Computed values

crystal	case	functional	remark	result
SiO2(101) (α-cristobalite, 4.9 single silanols/nm²)	band of the bend of CH bonded to two C and Hf (mixed with the rock of CH3 bonded to N; the 2nd highest in wavenumber of 5 such; 2 modes per cell) at the reacting site before the step O-Hf(C5H5)(NMe2)2* → O-HfH(C5H5)(NMe2)* + MeN=CH2 (earlier: HfCp(NMe2)3 binds at O-H and loses NMe2 as HNMe2), cell area 1.6 nm²	rev-vdW-DF2	such values missed their lab check in r2SCAN+rVV10	harmonic band position averaged over modes with intensities as weights 1057 cm-1
Si(110) surface with all other sites capped by H	band of the rock of SiH3 bonded to Si (mixed with the motion of the slab's own bonds; 2 modes per cell) at the reacting site after the step SiH4(g) → SiH3* + H* (at two bonded surface atoms (bare Si and bare Si)), cell area 1.3 nm²	PBEsol	the product may have lower forms	harmonic band position averaged over modes with intensities as weights 499 cm-1
β-Si3N4(0001) functionalized with NH2 at 6.0/nm² and NH at 6.0/nm²	band of the symmetric N-H stretch of hydrogen-bonded NH2 bonded to Si (one mode per cell) at the reacting site before the step N-MoF5* + N2H4 → N-MoF4(NHNH2)* + HF (earlier: MoF6 binds at N-H and loses F as HF; one surface proton had also moved), cell area 1.5 nm²	PBEsol	such values missed their lab check in r2SCAN+rVV10	harmonic frequency ω 3346 cm-1
monoclinic hafnium dioxide	oxygen self-interstitial, charge 0, at a 3-fold site of O, C1 symmetry, local vibrational mode: the only one, mainly a stretch of O-O	HSE06 at r2SCAN's lattice	its lab check passed, but had no case like this	harmonic frequency ω 1008 cm-1